KAs2 (space group C2/m), Sr substituting for K, 1 in 12 by rev-vdW-DF2 (remark: doubtful: it includes the strain energy of another functional's geometry) -> substitution energy E_sub -0.17 eV
NbRh4Al5 (space group P4/mmm), Ti substituting for Nb, 1 in 4 by MACE-MPA-0 (machine-learned potential) -> substitution energy E_sub -0.22 eV
ReO₂F₃ (space group #14), tungsten at the rhenium position (W_Re), 1 in 8 by r2SCAN+rVV10 (remark: doubtful) -> substitution energy E_sub -0.35 eV
In8TeS2Se5 (space group P3m1), P substituting for S (site 1 of 2), 1 in 6 by rVV10 -> substitution energy E_sub 1.66 eV